First-principles data

Within r2SCAN+rVV10, BiDyNa2Se4 (#10) is found to have an electron mass (along b) of 0.18 m_e, an electron mass (along a) of 0.38 m_e and an electron mass (normal to the ab plane) of 0.87 m_e.
AcRbS2 (#166) was studied in r2SCAN+rVV10, where its electron mass (in the ab plane) equals 0.58 m_e and its electron mass (along c) equals 0.63 m_e.
Within r2SCAN+rVV10, C12H12Br6N6Re (P-1) is found to have an electron mass (at 13° from [1−10]) of 15 m_e and an electron mass (at 13° from [11−1]) of 17 m_e.
Cr2SrTl2O8 (#166) was studied in r2SCAN, where its electron mass (in the ab plane) equals 5.2 m_e and its electron mass (along c) equals 5.1 m_e.
Within r2SCAN+U, WTlKF6 (#163) is found to have an electron mass (in the ab plane) of 24 m_e.
Y2SrO4 (#62) was studied in r2SCAN, where its electron mass (along b) equals 0.56 m_e, its electron mass (along c) equals 0.87 m_e and its electron mass (along a) equals 1.3 m_e.
Within r2SCAN, Zn2CaP2 (#164) is found to have an electron mass (in the ab plane) of 0.25 m_e and an electron mass (along c) of 1.4 m_e.
C12H19N3O5 (C2) was studied in r2SCAN+rVV10, where its electron mass (at 4° from a) equals 23 m_e and its electron mass (along b) equals 41 m_e.
GaBi3S6 (#36) was studied in r2SCAN+rVV10, where its electron mass (along a) equals 0.30 m_e, its electron mass (along b) equals 0.38 m_e and its electron mass (along c) equals 0.98 m_e.
Ag2YO4 (#15) was studied in r2SCAN, where its electron mass (at 2° from c) equals 1.6 m_e, its electron mass (at 2° from the normal to the bc plane) equals 2.3 m_e and its electron mass (along b) equals 3.3 m_e.
LaPI (C2/m) was studied in r2SCAN+rVV10, where its electron mass (along b) equals 0.91 m_e, its electron mass (at 16° from [10−1]) equals 1.3 m_e and its electron mass (at 6° from [101]) equals 3.6 m_e.
Ra2PoF2 (#139) was studied in r2SCAN+rVV10, where its electron mass (in the ab plane) equals 0.20 m_e and its electron mass (along c) equals 0.23 m_e.
Nb2Ba4TeO12 (#160) was studied in r2SCAN, where its electron mass (in the ab plane) equals 1.1 m_e and its electron mass (along c) equals 20 m_e.
Within r2SCAN+rVV10, C15H10Cl3NO2 (#2) is found to have an electron mass (at 8° from a) of 7.0 m_e and an electron mass (at 13° from c) of 29 m_e.
Within r2SCAN, AcRuO4Br (C2/m) is found to have an electron mass (along c) of 4.4 m_e and an electron mass (along b) of 42 m_e.
Within r2SCAN+U, CoAgAsO4 (#82) is found to have an electron mass (in the ab plane) of 0.38 m_e and an electron mass (along c) of 0.37 m_e.
InScNa2Si4O12 (#5) was studied in r2SCAN, where its electron mass (at 2° from [10−1]) equals 0.51 m_e and its electron mass (across that direction) equals 0.52 m_e.
Zn2MnAs2O8 (#2) was studied in r2SCAN+U, where its electron mass (at 12° from [011]) equals 0.35 m_e, its electron mass (at 9° from the normal to the bc plane) equals 0.36 m_e and its electron mass (at 6° from [01−1]) equals 0.39 m_e.
Within r2SCAN, Cs2H3PO8Se (#14) is found to have an electron mass (along b) of 0.62 m_e, an electron mass (at 8° from c) of 0.69 m_e and an electron mass (at 8° from the normal to the bc plane) of 0.86 m_e.
ZnRbSbCl6 (#149) was studied in r2SCAN+rVV10, where its electron mass (in the ab plane) equals 1.3 m_e and its electron mass (along c) equals 4.7 m_e.
Within r2SCAN+rVV10, PuYNBr3 (#12) is found to have an electron mass (along b) of 1.9 m_e, an electron mass (at 14° from a) of 2.1 m_e and an electron mass (at 14° from the normal to the ab plane) of 5.6 m_e.
Within r2SCAN, AlCuTeO6 (#102) is found to have an electron mass (in the ab plane) of 9.4 m_e and an electron mass (along c) of 6.1 m_e.
Within r2SCAN, ScLiGe2O6 (#14) is found to have an electron mass (at 4° from [10−1]) of 0.49 m_e, an electron mass (at 22° from the normal to the ab plane) of 0.53 m_e and an electron mass (along b) of 0.63 m_e.
Within r2SCAN, LiSr2ReO6 (I4/m) is found to have an electron mass (in the ab plane) of 1.5 m_e and an electron mass (along c) of 0.85 m_e.